{"compound": "diffusion of the N self-interstitial along the Σ13 (31-40) twin boundary in WC-type TaN", "method": "DFT (PBEsol)", "remark": "not checked against measurements", "point-defect segregation energy from bulk TaN (negative if exothermic) [eV]": -5.16}